crystal  space group  case  theory  remark  result
Y2Ge2SCl  P4/nmm  -  r2SCAN+rVV10  -  magnetic moment 0.0 μB per atom
Ba3Ge4Te  Pnma  Te vacancy  r2SCAN+rVV10, against HSE06's band edges  -  EC − ED 0.42 eV; deepest defect energy level (above the VBM or below the CBM, whichever is closer) 0.42 eV
VCoB3  #63  -  r2SCAN meta-GGA  -  density ρ 6.14 g/cm^3; E_compound − E_competing phases -4 meV/atom; atomisation energy per atom 6.19 eV per atom; total density of states (TDOS) at EF 0.34 per eV per atom
HoPt8  I4/mmm  -  r2SCAN meta-GGA  4f levels left out  theoretical electronic band gap 0.0 eV
Ba2CeO4 (010) surface  #55  -  r2SCAN meta-GGA  -  surface energy 0.8 J m-2
Ta3ReSb12O32  #1  -  r2SCAN meta-GGA  the magnetic order is undecided  magnetic moment 0.0 μB per atom
B3AsO6  #9  -  r2SCAN+rVV10  -  density ρ 2.91 g/cm^3; E_compound − E_competing phases 44 meV/atom; atomisation energy per atom 6.12 eV per atom
Pb6S5  #12  -  r2SCAN+rVV10  -  volume 27 Å³/atom
CoTeS  Pca21  -  r2SCAN meta-GGA  -  shear elastic modulus 53 GPa; Young modulus 131 GPa
Dy6OsO12  #148  -  r2SCAN+rVV10  -  conduction-band effective mass 5.57 m0
YSbO3  #14  -  r2SCAN meta-GGA  without LO-TO splitting  maximum zone-center phonon frequency (no LO-TO splitting) 786 cm⁻¹
AcCuAs2 (102) surface  #11  -  r2SCAN+rVV10  -  workfunction 3.7 eV
Ca3Cd2O5  C2/m  -  G₀W₀@r2SCAN, before the exciton  -  theoretical G₀W₀ quasiparticle gap (excitonic effects neglected) 4.10 eV
Dy5Mo(BO3)6 (0001) surface  #147  on: cation  r2SCAN meta-GGA  -  adsorption energy of NH3 at a cation site -1.28 eV
RbTh2(AsO4)3  C2/c  -  r2SCAN meta-GGA  -  volume 15 Å³/atom
Ti4ON  #164  -  r2SCAN meta-GGA  -  volume 12 Å³/atom